DFT results

crystal, space group, case, theory, result
LaGe₃, P6₃/mmc, no spin, DFT-PBE, crystallographic density D_x 6.67 g/cc; cohesion energy 4.35 eV per atom; density of states at the Fermi level 0.45 per eV per atom
D022 TaNi3, I4/mmm, -, DFT (r2SCAN), energy released upon reaction with solid Mg 0.00 eV per atom
WMnFeB₂, Cmmm, -, DFT (r2SCAN), crystallographic density D_x 10.59 g/cc; cohesion energy 5.98 eV per atom; density of states at the Fermi level 0.517 per eV per atom
VCrNi4Be2, P4/mmm, -, DFT (r2SCAN), elastic shear modulus 120 GPa; Young's modulus E 297 GPa